Simulation summary

Sr1 Tl3 (P63/mmc) by PBEsol -> phonon-limited resistivity at 300 K along the best direction 34.69 μΩ cm, ratio of the highest to the lowest resistivity by direction 1.36, phonon-limited resistivity at 77 K by Ziman's formula 10.11 μΩ cm, rise of the phonon-limited resistivity with temperature at 300 K 0.337 % per K, Drude lifetime of the electrons at 300 K 4.5 fs, plasma energy in PBEsol 5.09 eV
Ga2 La1 Mg2 (I4/mmm) by r²SCAN -> phonon-limited resistivity at 300 K along the best direction 20.12 μΩ cm, ratio of the highest to the lowest resistivity by direction 1.60, phonon-limited resistivity at 77 K by Ziman's formula in r2SCAN 4.03 μΩ cm, rise of the phonon-limited resistivity with temperature at 300 K in r2SCAN 0.36 % per K, Drude lifetime of the electrons at 300 K in r2SCAN 15.3 fs, plasma energy in r2SCAN 3.73 eV
Si1 Sr1 Zn1 (P63/mmc) by PBEsol -> phonon-limited resistivity at 300 K along the best direction 42.72 μΩ cm, ratio of the highest to the lowest resistivity by direction 3.99, phonon-limited resistivity at 77 K by Ziman's formula 8.32 μΩ cm, rise of the phonon-limited resistivity with temperature at 300 K 0.37 % per K, Drude lifetime of the electrons at 300 K 18.0 fs, plasma energy in PBEsol 2.19 eV
Li2PtH2 (I4/mmm) by r²SCAN -> phonon-limited resistivity at 300 K along the best direction 6.23 μΩ cm, ratio of the highest to the lowest resistivity by direction 27.31, phonon-limited resistivity at 77 K by Ziman's formula in r2SCAN 1.80 μΩ cm, rise of the phonon-limited resistivity with temperature at 300 K in r2SCAN 0.401 % per K, Drude lifetime of the electrons at 300 K in r2SCAN 28.6 fs, plasma energy in r2SCAN 4.32 eV
B1 Nb5 Si3 (P63/mcm) by r²SCAN -> phonon-limited resistivity at 300 K along the best direction 34.85 μΩ cm
Pt1 Te1 (R-3m) by r²SCAN -> phonon-limited resistivity at 300 K along the best direction 10.80 μΩ cm
Cu1 K1 Sr2 (P-3m1) by PBEsol -> phonon-limited resistivity at 300 K along the best direction 12.29 μΩ cm, ratio of the highest to the lowest resistivity by direction 1.40, phonon-limited resistivity at 77 K by Ziman's formula 3.22 μΩ cm, rise of the phonon-limited resistivity with temperature at 300 K 0.34 % per K, Drude lifetime of the electrons at 300 K 34.0 fs, plasma energy in PBEsol 3.08 eV
Al1 Si2 Y2 (Immm) by PBEsol -> phonon-limited resistivity at 300 K along the best direction 16.64 μΩ cm, ratio of the highest to the lowest resistivity by direction 2.48, resistivity at 300 K of a square wire 8 nm wide 26.6 μΩ cm
Ba2 Hg1 (I4/mmm) by r²SCAN -> phonon-limited resistivity at 300 K along the best direction 36.88 μΩ cm
Al1 C1 Nb1 Zr1 (P-6m2) by PBEsol -> phonon-limited resistivity at 300 K along the best direction 32.28 μΩ cm, ratio of the highest to the lowest resistivity by direction 1.68, phonon-limited resistivity at 77 K by Ziman's formula 4.28 μΩ cm, rise of the phonon-limited resistivity with temperature at 300 K 0.40 % per K, Drude lifetime of the electrons at 300 K 13.2 fs, plasma energy in PBEsol 3.16 eV
Al2 Ir1 Rh1 (Fm-3m) by PBEsol -> phonon-limited resistivity at 300 K along the best direction 5.28 μΩ cm, ratio of the highest to the lowest resistivity by direction 1.00, phonon-limited resistivity at 77 K by Ziman's formula 0.68 μΩ cm, rise of the phonon-limited resistivity with temperature at 300 K 0.39 % per K, Drude lifetime of the electrons at 300 K 42.0 fs, plasma energy in PBEsol 4.70 eV
Au1 Ba1 Li1 Sr1 (Pmmn) by PBEsol -> phonon-limited resistivity at 300 K along the best direction 33.68 μΩ cm, ratio of the highest to the lowest resistivity by direction 5.36, phonon-limited resistivity at 77 K by Ziman's formula 10.81 μΩ cm, rise of the phonon-limited resistivity with temperature at 300 K 0.34 % per K, Drude lifetime of the electrons at 300 K 12.2 fs, plasma energy in PBEsol 2.89 eV